According to ωB97M-V//ωB97X-D3(BJ), the gas-phase insertion reaction of SiH2 with SiH2(CH3)2 giving CH3SiH(CH3)SiH3 has an Eckart-barrier tunneling enhancement factor at the highest saddle point at 100 °C of 1, an Eckart-barrier tunneling enhancement factor at the highest saddle point at 200 °C of 1, an Eckart-barrier tunneling enhancement factor at the highest saddle point at 300 °C of 1 and an Eckart-barrier tunneling enhancement factor at the highest saddle point at 400 °C of 1. According to ωB97M-V//ωB97X-D3(BJ), the gas-phase abstraction Zn(C2H5)2 + OH → Zn(CH3CH)(C2H5) + H2O has an Eckart-barrier tunneling enhancement factor at the highest saddle point at 100 °C of 1, an Eckart-barrier tunneling enhancement factor at the highest saddle point at 200 °C of 1, an Eckart-barrier tunneling enhancement factor at the highest saddle point at 300 °C of 1 and an Eckart-barrier tunneling enhancement factor at the highest saddle point at 400 °C of 1. According to ωB97M-V//ωB97X-D3(BJ), the gas-phase reaction WCl5 + C6H5OH → W(OC6H5)Cl4 + HCl (second reactant: a molecular model of a phenolic hydroxyl; surface modeled: an oxidised carbon mask, or a resist) has an Eckart-barrier tunneling enhancement factor at the highest saddle point at 100 °C of 1.3, an Eckart-barrier tunneling enhancement factor at the highest saddle point at 200 °C of 1.2, an Eckart-barrier tunneling enhancement factor at the highest saddle point at 300 °C of 1.1 and an Eckart-barrier tunneling enhancement factor at the highest saddle point at 400 °C of 1.1. At the ωB97M-V//ωB97X-D3(BJ) level, the gas-phase abstraction Ru(PhEt)(chd) + H → Ru(cyclo[C(CHCH3)CHCHCHCHCH])(chd) + H2 (PhEt: ethylbenzene, chd: 1,3-cyclohexadiene) shows an Eckart-barrier tunneling enhancement factor at the highest saddle point at 100 °C of 3.7, an Eckart-barrier tunneling enhancement factor at the highest saddle point at 200 °C of 2.2, an Eckart-barrier tunneling enhancement factor at the highest saddle point at 300 °C of 1.7 and an Eckart-barrier tunneling enhancement factor at the highest saddle point at 400 °C of 1.5. At the ωB97M-V//ωB97X-D3(BJ) level, gas-phase ligand exchange between SiF4 and AlH3 to form SiHF3 and AlH2F shows an Eckart-barrier tunneling enhancement factor at the highest saddle point at 100 °C of 1, an Eckart-barrier tunneling enhancement factor at the highest saddle point at 200 °C of 1, an Eckart-barrier tunneling enhancement factor at the highest saddle point at 300 °C of 1 and an Eckart-barrier tunneling enhancement factor at the highest saddle point at 400 °C of 1. According to ωB97M-V//ωB97X-D3(BJ), the gas-phase protolysis CoCp(CO)2 + N2H4 → Co(NH2NH)(CO)2 + CpH has an Eckart-barrier tunneling enhancement factor at the highest saddle point at 100 °C of 4, an Eckart-barrier tunneling enhancement factor at the highest saddle point at 200 °C of 2.3, an Eckart-barrier tunneling enhancement factor at the highest saddle point at 300 °C of 1.7 and an Eckart-barrier tunneling enhancement factor at the highest saddle point at 400 °C of 1.5. At the ωB97M-V//ωB97X-D3(BJ) level, the gas-phase silylation ZnCl2 + SiH4 → Zn(SiH3)Cl + HCl shows an Eckart-barrier tunneling enhancement factor at the highest saddle point at 100 °C of 2.5, an Eckart-barrier tunneling enhancement factor at the highest saddle point at 200 °C of 1.7, an Eckart-barrier tunneling enhancement factor at the highest saddle point at 300 °C of 1.4 and an Eckart-barrier tunneling enhancement factor at the highest saddle point at 400 °C of 1.3. According to ωB97M-V//ωB97X-D3(BJ), the gas-phase ligand exchange MoO2I2 + SiH2Cl2 → MoO2ClI + SiH2ClI has an Eckart-barrier tunneling enhancement factor at the highest saddle point at 100 °C of 1, an Eckart-barrier tunneling enhancement factor at the highest saddle point at 200 °C of 1, an Eckart-barrier tunneling enhancement factor at the highest saddle point at 300 °C of 1 and an Eckart-barrier tunneling enhancement factor at the highest saddle point at 400 °C of 1. According to ωB97M-V//ωB97X-D3(BJ), the gas-phase protolysis WOCl4 + (CH3)3CNH2 → WO((CH3)3CNH)Cl3 + HCl has an Eckart-barrier tunneling enhancement factor at the highest saddle point at 100 °C of 1.1, an Eckart-barrier tunneling enhancement factor at the highest saddle point at 200 °C of 1.1, an Eckart-barrier tunneling enhancement factor at the highest saddle point at 300 °C of 1.1 and an Eckart-barrier tunneling enhancement factor at the highest saddle point at 400 °C of 1. According to ωB97M-V//ωB97X-D3(BJ), the gas-phase protolysis Si(CH3)3(N(CH3)2) + HCOOH → Si(CH3)2(N(CH3)2)(OCHO) + CH4 has an Eckart-barrier tunneling enhancement factor at the highest saddle point at 100 °C of 2.3, an Eckart-barrier tunneling enhancement factor at the highest saddle point at 200 °C of 1.6, an Eckart-barrier tunneling enhancement factor at the highest saddle point at 300 °C of 1.4 and an Eckart-barrier tunneling enhancement factor at the highest saddle point at 400 °C of 1.3. At the ωB97M-V//ωB97X-D3(BJ) level, MoO2Cl2 + HCl → MoO(OH)Cl3 (addition, gas phase) shows an Eckart-barrier tunneling enhancement factor at the highest saddle point at 100 °C of 1.8, an Eckart-barrier tunneling enhancement factor at the highest saddle point at 200 °C of 1.4, an Eckart-barrier tunneling enhancement factor at the highest saddle point at 300 °C of 1.3 and an Eckart-barrier tunneling enhancement factor at the highest saddle point at 400 °C of 1.2. At the ωB97M-V//ωB97X-D3(BJ) level, the gas-phase oxidative-addition pathway from PtCl2(CO) + CH4 to PtH(CH3)Cl2(CO) shows an Eckart-barrier tunneling enhancement factor at the highest saddle point at 100 °C of 1.4, an Eckart-barrier tunneling enhancement factor at the highest saddle point at 200 °C of 1.2, an Eckart-barrier tunneling enhancement factor at the highest saddle point at 300 °C of 1.1 and an Eckart-barrier tunneling enhancement factor at the highest saddle point at 400 °C of 1.1. At the ωB97M-V//ωB97X-D3(BJ) level, the gas-phase reaction Ru(EtCp)(dmpd) + C6H5OH → Ru(OC6H5)(dmpd) + EtCpH (second reactant: a molecular model of a phenolic hydroxyl; surface modeled: an oxidised carbon mask, or a resist; EtCpH: 1-ethylcyclopentadiene, dmpd: 2,4-dimethylpentadienyl) shows an Eckart-barrier tunneling enhancement factor at the highest saddle point at 100 °C of 1, an Eckart-barrier tunneling enhancement factor at the highest saddle point at 200 °C of 1, an Eckart-barrier tunneling enhancement factor at the highest saddle point at 300 °C of 1 and an Eckart-barrier tunneling enhancement factor at the highest saddle point at 400 °C of 1. At the ωB97M-V//ωB97X-D3(BJ) level, the gas-phase reaction NH3 + SiF(OSiH3)3 → HF + Si(NH2)(OSiH3)3 (second reactant: a molecular model of a fluoride; surface modeled: silica) shows an Eckart-barrier tunneling enhancement factor at the highest saddle point at 100 °C of 1, an Eckart-barrier tunneling enhancement factor at the highest saddle point at 200 °C of 1, an Eckart-barrier tunneling enhancement factor at the highest saddle point at 300 °C of 1 and an Eckart-barrier tunneling enhancement factor at the highest saddle point at 400 °C of 1. According to ωB97M-V//ωB97X-D3(BJ), the gas-phase reaction RuO4 + Si(OH)(NH2)3 → RuO3(OSi(NH2)3)(OH) (second reactant: a molecular model of a silanol on nitride; surface modeled: silicon nitride) has an Eckart-barrier tunneling enhancement factor at the highest saddle point at 100 °C of 2.2, an Eckart-barrier tunneling enhancement factor at the highest saddle point at 200 °C of 1.6, an Eckart-barrier tunneling enhancement factor at the highest saddle point at 300 °C of 1.4 and an Eckart-barrier tunneling enhancement factor at the highest saddle point at 400 °C of 1.3. According to ωB97M-V//ωB97X-D3(BJ), the gas-phase reaction HN(CH3)2 + Si(OH)(OSiH3)3 → H2O + Si(OSiH3)3(N(CH3)2) (second reactant: a molecular model of a lone silanol; surface modeled: silica) has an Eckart-barrier tunneling enhancement factor at the highest saddle point at 100 °C of 1, an Eckart-barrier tunneling enhancement factor at the highest saddle point at 200 °C of 1, an Eckart-barrier tunneling enhancement factor at the highest saddle point at 300 °C of 1 and an Eckart-barrier tunneling enhancement factor at the highest saddle point at 400 °C of 1. At the ωB97M-V//ωB97X-D3(BJ) level, the gas-phase formation of IrClF5 and HF from IrF6 and HCl by protonolysis shows an Eckart-barrier tunneling enhancement factor at the highest saddle point at 100 °C of 1, an Eckart-barrier tunneling enhancement factor at the highest saddle point at 200 °C of 1, an Eckart-barrier tunneling enhancement factor at the highest saddle point at 300 °C of 1 and an Eckart-barrier tunneling enhancement factor at the highest saddle point at 400 °C of 1. At the ωB97M-V//ωB97X-D3(BJ) level, the gas-phase reaction Si(CH3)3(OCH3) + SiF(OSiH3)3 → SiF(CH3)3 + Si(OCH3)(OSiH3)3 (second reactant: a molecular model of a fluoride; surface modeled: silica) shows an Eckart-barrier tunneling enhancement factor at the highest saddle point at 100 °C of 1, an Eckart-barrier tunneling enhancement factor at the highest saddle point at 200 °C of 1, an Eckart-barrier tunneling enhancement factor at the highest saddle point at 300 °C of 1 and an Eckart-barrier tunneling enhancement factor at the highest saddle point at 400 °C of 1. At the ωB97M-V//ωB97X-D3(BJ) level, the gas-phase reaction HN(CH3)2 + cyclo[CH2SiH2CH2SiH2] → CH3N(CH3)SiH2CH2SiH2CH3 (second reactant: a molecular model of a carbosilane ring of two Si; surface modeled: a low-k organosilicate) shows an Eckart-barrier tunneling enhancement factor at the highest saddle point at 100 °C of 1.1, an Eckart-barrier tunneling enhancement factor at the highest saddle point at 200 °C of 1, an Eckart-barrier tunneling enhancement factor at the highest saddle point at 300 °C of 1 and an Eckart-barrier tunneling enhancement factor at the highest saddle point at 400 °C of 1. According to ωB97M-V//ωB97X-D3(BJ), the SiHCl2 + CH3Cl abstraction channel of the gas-phase SiHCl3 + CH3 reaction has an Eckart-barrier tunneling enhancement factor at the highest saddle point at 100 °C of 1.1, an Eckart-barrier tunneling enhancement factor at the highest saddle point at 200 °C of 1.1, an Eckart-barrier tunneling enhancement factor at the highest saddle point at 300 °C of 1.1 and an Eckart-barrier tunneling enhancement factor at the highest saddle point at 400 °C of 1. At the ωB97M-V//ωB97X-D3(BJ) level, the gas-phase reaction of CuCl with SiH3 to give atomic copper and SiH3Cl shows an Eckart-barrier tunneling enhancement factor at the highest saddle point at 100 °C of 1, an Eckart-barrier tunneling enhancement factor at the highest saddle point at 200 °C of 1, an Eckart-barrier tunneling enhancement factor at the highest saddle point at 300 °C of 1 and an Eckart-barrier tunneling enhancement factor at the highest saddle point at 400 °C of 1. At the ωB97M-V//ωB97X-D3(BJ) level, gas-phase ligand exchange between SiH3N(CH3)2 and SiCl4 to form SiH2ClN(CH3)2 and SiHCl3 shows an Eckart-barrier tunneling enhancement factor at the highest saddle point at 100 °C of 1, an Eckart-barrier tunneling enhancement factor at the highest saddle point at 200 °C of 1, an Eckart-barrier tunneling enhancement factor at the highest saddle point at 300 °C of 1 and an Eckart-barrier tunneling enhancement factor at the highest saddle point at 400 °C of 1. At the ωB97M-V//ωB97X-D3(BJ) level, the gas-phase reaction Hf(MeCp)2(CH3)2 + cyclo[OSiH2OSiH2] → Hf(OSiH2OSiH2CH3)(MeCp)2(CH3) (second reactant: a molecular model of a siloxane ring of two Si; surface modeled: silica) shows an Eckart-barrier tunneling enhancement factor at the highest saddle point at 100 °C of 1, an Eckart-barrier tunneling enhancement factor at the highest saddle point at 200 °C of 1, an Eckart-barrier tunneling enhancement factor at the highest saddle point at 300 °C of 1 and an Eckart-barrier tunneling enhancement factor at the highest saddle point at 400 °C of 1. According to ωB97M-V//ωB97X-D3(BJ), MoO2Cl2 + BCl3 → MoO(BCl2O)Cl3 (addition, gas phase) has an Eckart-barrier tunneling enhancement factor at the highest saddle point at 100 °C of 1, an Eckart-barrier tunneling enhancement factor at the highest saddle point at 200 °C of 1, an Eckart-barrier tunneling enhancement factor at the highest saddle point at 300 °C of 1 and an Eckart-barrier tunneling enhancement factor at the highest saddle point at 400 °C of 1. At the ωB97M-V//ωB97X-D3(BJ) level, the gas-phase reaction MoOF4 + SiH(OSiH3)3 → MoH(OSi(OSiH3)3)F4 (second reactant: a molecular model of a hydride; surface modeled: silica) shows an Eckart-barrier tunneling enhancement factor at the highest saddle point at 100 °C of 1, an Eckart-barrier tunneling enhancement factor at the highest saddle point at 200 °C of 1, an Eckart-barrier tunneling enhancement factor at the highest saddle point at 300 °C of 1 and an Eckart-barrier tunneling enhancement factor at the highest saddle point at 400 °C of 1. According to ωB97M-V//ωB97X-D3(BJ), the gas-phase formation of SiCl3OCH3 and H2 from SiHCl3 and CH3OH by protonolysis has an Eckart-barrier tunneling enhancement factor at the highest saddle point at 100 °C of 4.2, an Eckart-barrier tunneling enhancement factor at the highest saddle point at 200 °C of 2.2, an Eckart-barrier tunneling enhancement factor at the highest saddle point at 300 °C of 1.7 and an Eckart-barrier tunneling enhancement factor at the highest saddle point at 400 °C of 1.5. At the ωB97M-V//ωB97X-D3(BJ) level, the gas-phase ligand exchange VOCl3 + Zn(C2H5)2 → VO(C2H5)Cl2 + Zn(C2H5)Cl shows an Eckart-barrier tunneling enhancement factor at the highest saddle point at 100 °C of 1, an Eckart-barrier tunneling enhancement factor at the highest saddle point at 200 °C of 1, an Eckart-barrier tunneling enhancement factor at the highest saddle point at 300 °C of 1 and an Eckart-barrier tunneling enhancement factor at the highest saddle point at 400 °C of 1. At the ωB97M-V//ωB97X-D3(BJ) level, the gas-phase oxidative-addition pathway from Mo(C6H6)(CO)2 + NH3 to MoH(C6H6)(NH2)(CO)2 shows an Eckart-barrier tunneling enhancement factor at the highest saddle point at 100 °C of 1.9, an Eckart-barrier tunneling enhancement factor at the highest saddle point at 200 °C of 1.5, an Eckart-barrier tunneling enhancement factor at the highest saddle point at 300 °C of 1.3 and an Eckart-barrier tunneling enhancement factor at the highest saddle point at 400 °C of 1.2. According to ωB97M-V//ωB97X-D3(BJ), the gas-phase conversion of SiCl4 to Si2Cl6 via silylation by SiHCl3 with release of HCl has an Eckart-barrier tunneling enhancement factor at the highest saddle point at 100 °C of 2.3, an Eckart-barrier tunneling enhancement factor at the highest saddle point at 200 °C of 1.6, an Eckart-barrier tunneling enhancement factor at the highest saddle point at 300 °C of 1.4 and an Eckart-barrier tunneling enhancement factor at the highest saddle point at 400 °C of 1.3. At the ωB97M-V//ωB97X-D3(BJ) (ωB97X-V for some structures) level, the gas-phase ligand exchange WOCl4 + Zn(C2H5)2 → WO(C2H5)Cl3 + Zn(C2H5)Cl shows an Eckart-barrier tunneling enhancement factor at the highest saddle point at 100 °C of 1, an Eckart-barrier tunneling enhancement factor at the highest saddle point at 200 °C of 1, an Eckart-barrier tunneling enhancement factor at the highest saddle point at 300 °C of 1 and an Eckart-barrier tunneling enhancement factor at the highest saddle point at 400 °C of 1. According to ωB97M-V//ωB97X-D3(BJ), the gas-phase reaction Si(CH3)3(N(CH3)2) + Si(OH)2(OSiH3)2 → Si(CH3)3(OSi(OH)(OSiH3)2) + HN(CH3)2 (second reactant: a molecular model of a geminal silanol; surface modeled: silica) has an Eckart-barrier tunneling enhancement factor at the highest saddle point at 100 °C of 1, an Eckart-barrier tunneling enhancement factor at the highest saddle point at 200 °C of 1, an Eckart-barrier tunneling enhancement factor at the highest saddle point at 300 °C of 1 and an Eckart-barrier tunneling enhancement factor at the highest saddle point at 400 °C of 1. At the ωB97M-V//ωB97X-D3(BJ) level, the gas-phase reaction H2O + Si(CH3)(OSiH3)3 → CH4 + Si(OH)(OSiH3)3 (second reactant: a molecular model of a methyl; surface modeled: a low-k organosilicate) shows an Eckart-barrier tunneling enhancement factor at the highest saddle point at 100 °C of 3.2, an Eckart-barrier tunneling enhancement factor at the highest saddle point at 200 °C of 1.9, an Eckart-barrier tunneling enhancement factor at the highest saddle point at 300 °C of 1.5 and an Eckart-barrier tunneling enhancement factor at the highest saddle point at 400 °C of 1.4.